Computed values

SrPbZrTiO6 in Pm / PBEsol0 (remark: doubtful: it includes the strain energy of another functional's geometry) / energy of mixing from Pb2ZrTiO6 and Sr2ZrTiO6 in the Pmm2 structure: -6.029 meV/atom